Calculated properties

At the optB88-vdW level, hafnium zirconium bromide (HfZrBr8) [P2, No. 3] shows a ΔHf of -1.79 eV/atom.
At the PET-OMAD-S+D3(BJ) (machine-learned potential) level, Sn5S3Se7 [Cm] shows a softest optical mode frequency at q = 0 (negative if unstable) of 37.16 cm^-1.